Simulation summary

rutile TiO2 (P42/mnm), F on O's site next to Mg on Ti's site, charge 0, spin 1/2, about C1 symmetry, nucleus: Ti with 6 O at 1.85 to 2.11 Å, 2.11 Å from the atom with the most spin by PBEsol on HSE06 geometries (remark: this charge is never the stable one) → ⁴⁷Ti Fermi contact term a_iso 2.00 MHz, axial component of the ⁴⁷Ti hyperfine tensor, (A∥ − a_iso)/2 -0.17 MHz, ⁴⁷Ti quadrupolar coupling constant -8.57 MHz, spin density integrated over the atom's Voronoi cell -0.022 electrons
4H-SiC (P63mc), Cl on C's site next to Ti on Si's site, 4H polytype, charge -1, spin 1, on the quasi-cubic site of C and the quasi-cubic site of Si, about Cs symmetry, nucleus: Ti with 4 C at 2.05 to 2.47 Å and 1 Cl at 2.37 Å, part of the defect and with the most spin by PBEsol on HSE06 geometries (remark: transition-metal guests' couplings missed their lab check; much of the isotropic part may be the PAW potential's error; the orbital term is left out, and may be large) → ⁴⁷Ti Fermi contact term a_iso 18.3 MHz